Formula & Functional & Remark & Minimum energy thermochemically required for the reaction at 0 K [eV] \\
\hline
electron-impact ion-pair formation from gas-phase PBr$_3$ giving PBr$_2$⁺ and Br⁻ & PBE0-D3(BJ)//ωB97X-D3(BJ) & not checked against measurements & 7.80 \\
dissociative electron capture by IrO$_2$(OH) in the gas phase giving IrO$_2$ + OH⁻ & ωB97M-V//ωB97X-D3(BJ) & not checked against measurements & 1.73 \\
gas-phase dissociative ionization e⁻ + InH(OMe) → InH⁺ + OCH3 + 2 e⁻ & B2GP-PLYP-D3(BJ)//ωB97X-D3(BJ) & not checked against measurements & 9.78 \\
electron-impact dissociative attachment of AsOBr gas forming AsO and Br⁻ & r2SCAN-D4//ωB97X-D3(BJ) & not checked against measurements & -0.31 \\